{"compound": "Hf4TiS6Se4", "space_group": "P3m1", "system": "+1% uniaxial strain along [1-100]", "method": "PET-OMat-S+D3(BJ) (machine-learned potential)", "volume [Å³ per atom]": 22.1}
{"compound": "Pt5Cu4", "space_group": "No. 139", "method": "PBEsol", "remark": "doubtful: two programs disagree under PBEsol", "volume [Å³ per atom]": 13.6}